Task: estimate the PBEsol result for Ge2Bi2Te5 (Cm) (+1% biaxial strain in the (010) plane).
Answer: longest distance from Te to its first shell of neighbours 3.312 Å and strain normal to the (010) plane -0.094 %

Task: estimate the r²SCAN+rVV10 result for Sr2SiN2Cl2 (C2/m).
Answer: transverse speed of sound in a polycrystal 2.300 km/s and elastic Debye temperature 272.5 K

Q: What does optB88-vdW give for PbTi2CN2 (P3m1) (on the lattice of Ti2NiCN2) (remark: doubtful)?
A: The density of states within about 0.2 eV of the Fermi level is 0.110 states/eV per atom.

Task: estimate the PBEsol result for Al2NiTa (I4/mmm).
Answer: density 8.425 g/cm³, mean distance to the nearest neighbour 2.723 Å, lattice constant a 3.851 Å, lattice constant c 7.803 Å and mean distance from the Al site to its 12 nearest neighbours 2.735 Å

Task: estimate the PBEsol+SOC result for PtRh (P4/mmm) (-1.6% biaxial strain in the (110) plane).
Answer: density of states within about 0.2 eV of the Fermi level 1.523 states/eV per atom

Task: estimate the PBE+D3(BJ) result for Hf3S4Se2 (P-3m1) (+0.75% shear strain between [0001] and [1-100]).
Answer: energy relative to the unstrained cell 0.048 meV/atom and shear stress 0.101 GPa

Q: What does HSE06@PBE give for a sheet of LaLuGeI2 (-1.2% biaxial strain in its plane)?
A: The computed smallest direct gap is 0.837 eV.

Q: What does rev-vdW-DF2 give for ZrHfSe3Te (P3m1) (-0.5% biaxial strain in the (0001) plane)?
A: The density of states within about 0.2 eV of the Fermi level is 0.205 states/eV per atom.

Task: estimate the r²SCAN+D4 result for GaBNAs (P-6m2).
Answer: mean electron mass 0.11 electron masses

Task: estimate the PBEsol result for hexagonal GaInO3 (at 3 GPa).
Answer: hole mass (harmonic mean over directions) 1.574 m_e

Q: What does PBEsol give for Zn3CdS2Te2 (Cmm2) (-1% biaxial strain in the (010) plane)?
A: The volume is 24.4 Å³ per atom.

Task: estimate the r²SCAN result for Ti2HfCN2 (I4/mmm) (-4.5% uniaxial strain along [001]).
Answer: density of states within about 0.2 eV of the Fermi level 0.334 states/eV per atom, energy relative to the unstrained cell 45.73 meV/atom and uniaxial stress, positive in tension -33.52 GPa

Q: What does HSE06@PBE give for TaSbO5 (Pm) (-3% biaxial strain in the (001) plane)?
A: The computed smallest direct gap is 4.448 eV.

Q: What does PET-OMat-S (machine-learned potential) give for MoW2O9 (P-3m1) (-1.2% biaxial strain in the (11-20) plane)?
A: The energy relative to the unstrained cell is 5.421 meV/atom and the mean in-plane stress, positive in tension is -5.247 GPa.

Q: What does HSEsol give for a free-standing 2D crystal of GeSb2Se4 (remark: doubtful)?
A: The ionization potential is 5.11 eV.

Q: What does revPBE give for PdSr2O3 (Immm) (+3.6% biaxial strain in the (001) plane, other dimensions held) (remark: doubtful: the gap is so narrow that the bands may be crossed or inverted)?
A: The computed smallest direct gap is 0.182 eV.